crystal, symmetry, method, result
K2CaI2Br2, Cm, GGA-PBEsol, Voigt–Reuss–Hill shear modulus 7.80 GPa; E_VRH 19.80 GPa; highest Γ-point phonon frequency of the simulation cell 195.3 cm^-1; formation energy referenced to the C2/m phases of K2CaBr4 and K2CaI4 5.092 meV atom⁻¹; VRH Poisson's ratio 0.270; aggregate compressional wave velocity VP 2.670 km s⁻¹
MgLaNO, P4/mmm, vdW-DF3-opt1, Voigt–Reuss–Hill shear modulus 72.47 GPa; E_VRH 182.4 GPa; C11 190.2 GPa; C12 69.82 GPa; C13 86.21 GPa; C33 299.0 GPa
TiV2Ir, F-43m, SevenNet-0 (machine-learned potential), Voigt–Reuss–Hill shear modulus 31.42 GPa; E_VRH 89.83 GPa; C11 253.9 GPa; C12 192.3 GPa; C44 31.83 GPa; VRH Poisson's ratio 0.430
PtInSi, F-43m, PET-MAD-S 1.6 (machine-learned potential), Voigt–Reuss–Hill shear modulus 20.68 GPa; E_VRH 58.67 GPa; C11 150.2 GPa; C12 104.6 GPa; C44 19.38 GPa; VRH Poisson's ratio 0.418
Ga3Al2N2P3, I-4m2, PET-MAD-S 1.6 (machine-learned potential), Voigt–Reuss–Hill shear modulus 68.67 GPa; E_VRH 170.8 GPa; C11 214.5 GPa; C12 37.92 GPa; C13 81.56 GPa; C33 169.3 GPa
CsGaSbH, P3m1, PET-OMat-S (machine-learned potential), Voigt–Reuss–Hill shear modulus 12.16 GPa; E_VRH 31.06 GPa; C11 51.12 GPa; C12 13.72 GPa; C13 14.77 GPa; C33 28.09 GPa
SnGe2O6, P-31m, rigid-ion Morse (force field), Voigt–Reuss–Hill shear modulus 136.6 GPa; E_VRH 344.0 GPa; C11 454.5 GPa; C12 163.6 GPa; C13 142.8 GPa; C33 354.0 GPa
CuNb5, Cmmm, PET-OMat-S (machine-learned potential), Voigt–Reuss–Hill shear modulus 29.97 GPa; E_VRH 84.62 GPa; VRH Poisson's ratio 0.411; aggregate compressional wave velocity VP 4.883 km s⁻¹; S-wave velocity of the polycrystalline material 1.893 km s⁻¹; θD from the mean sound velocity 246.3 K
TiVInC, P63mc, PET-OMat-S (machine-learned potential), Voigt–Reuss–Hill shear modulus 89.87 GPa; E_VRH 219.1 GPa; C11 253.1 GPa; C12 68.64 GPa; C13 71.76 GPa; C33 239.2 GPa
Ba4SeSH4, Cmmm, PET-OMat-S+D3(BJ) (machine-learned potential), Voigt–Reuss–Hill shear modulus 15.52 GPa; E_VRH 40.66 GPa; highest Γ-point phonon frequency of the simulation cell 904.1 cm^-1; formation energy referenced to the I4/mmm phases of Ba2SeH2 and Ba2SH2 3.622 meV atom⁻¹; VRH Poisson's ratio 0.310; aggregate compressional wave velocity VP 3.442 km s⁻¹
Sc4InAl, P-6m2, MACE-MPA-0 (machine-learned potential), Voigt–Reuss–Hill shear modulus 47.14 GPa; E_VRH 114.9 GPa; C11 128.0 GPa; C12 45.44 GPa; C13 32.51 GPa; C33 136.2 GPa
CsK4CuO2Se, P4/mmm, GGA-PBEsol, Voigt–Reuss–Hill shear modulus 11.28 GPa; E_VRH 29.50 GPa; C11 45.12 GPa; C12 11.46 GPa; C13 14.63 GPa
MgBeZn2O4, I-42m, SevenNet-l3i5 (machine-learned potential), Voigt–Reuss–Hill shear modulus 55.32 GPa; E_VRH 146.8 GPa; C11 186.2 GPa; C12 118.2 GPa; C13 123.2 GPa; C33 174.1 GPa
BeTlAlSe4, I-4, PET-OMAD-S (machine-learned potential), Voigt–Reuss–Hill shear modulus 23.15 GPa; E_VRH 58.62 GPa; C11 60.46 GPa; C12 28.75 GPa; C13 34.31 GPa; C33 60.82 GPa
Al7P3Bi2Sb2, R3m, GGA-PBEsol, Voigt–Reuss–Hill shear modulus 28.91 GPa; E_VRH 74.33 GPa; C11 98.08 GPa; C12 39.18 GPa; C13 31.68 GPa; C33 118.7 GPa
CdZnSi2Sb4, I-4, SevenNet-l3i5 (machine-learned potential), Voigt–Reuss–Hill shear modulus 14.90 GPa; E_VRH 39.74 GPa; C11 54.51 GPa; C12 33.54 GPa; C13 32.83 GPa; C33 51.85 GPa